First-principles data

r²SCAN gives Mg6Ag5Zn (P2/m) a mean net atomic charge of Mg from Bader analysis of 1.55 e, a mean net atomic charge of Ag from Bader analysis of -1.59 e and a mean net atomic charge of Zn from Bader analysis of -1.34 e.

r²SCAN predicts that SrAsF₅ (Pbcm) has a mean net atomic charge of Sr from Bader analysis of 1.76 e, a mean net atomic charge of As from Bader analysis of 2.06 e and a mean net atomic charge of F from Bader analysis of -0.76 e.